Task: estimate the r2SCAN+rVV10 result for La4Sb2Te (I4/mmm).
Answer: shear modulus 32 GPa and Young's modulus 81 GPa

Task: estimate the r2SCAN+rVV10 result for tetragonal perovskite BaTiO₃.
Answer: energy of formation -3.49 eV per atom
As measured, it has a formation enthalpy of -1659.8 kJ/mol (298 K).